r2SCAN+rVV10 predicts that ScAsTe3 (space group Pnma) has a K0 of 25 GPa. r²SCAN gives Hf4TeS (space group P-3m1) (no spin) an average volume per atom of 21.2 Å³/atom.